According to r2SCAN, tetragonal ZnBeS2 (No. 115) has a mixing enthalpy with respect to F-43m ZnS and F-43m BeS of 31.29 meV per atom.